compound & symmetry & system & functional & remark & highest phonon wavenumber at q = 0 (without LO–TO splitting) [1/cm] \\
\hline
RbTaF6 & Fm-3m & -1% uniaxial strain along [001] & SG4 & without LO-TO splitting & 683 \\
SnMoS$_2$Se$_2$ & P$\bar{6}$m2 & - & LDA & without LO-TO splitting & 359 \\
LuCaPO & R$\bar{3}$m & - & GGA-PBEsol & without LO-TO splitting & 513 \\
intermetallic Ag$_3$CuIn$_2$ & Pm & under +1.5% shear between [001] and [010] & r²SCAN & without LO-TO splitting & 173 \\
nickel tin antimonide NiSnSb & F$\bar{4}$3m & - & GGA-PBEsol & without LO-TO splitting & 143 \\
dititanium nitride (Ti$_2$N) & P$\bar{3}$m1 & lattice fixed to that of Hf$_2$N & GGA-PBEsol & without LO-TO splitting & 480 \\
intermetallic TiTaPdAl$_3$ & Amm2 & - & GGA-PBEsol & without LO-TO splitting & 353 \\
KLiZrF6 & P312 & - & r2SCAN+D3(BJ)-ATM & without LO-TO splitting & 579 \\
cesium copper selenide CsCuSe & Cmcm & - & GGA-PBEsol & without LO-TO splitting & 339 \\
Pb$_2$MgSSe$_2$ & Imm2 & lattice fixed to that of Pb$_2$CdSSe$_2$ & GGA-PBEsol & without LO-TO splitting & 208 \\
Cs$_2$HgBr$_3$Cl & Cm & - & r²SCAN & without LO-TO splitting & 279 \\
Be$_2$SeTe & I$\bar{4}$2d & (100) in-plane biaxial strain of +0.75% & GGA-PBEsol & without LO-TO splitting & 567 \\
magnesium vanadium iodide MgV$_2$I$_6$ & C2/m & - & rVV10 & without LO-TO splitting & 228 \\
Hf2ZrN & Cmmm & - & HSE & without LO-TO splitting & 633 \\
Mg$_4$OTe$_3$ & R3m & - & GGA-PBEsol & without LO-TO splitting & 589 \\
CsRb2Ir3O6 & Cm & - & HSE & without LO-TO splitting & 610 \\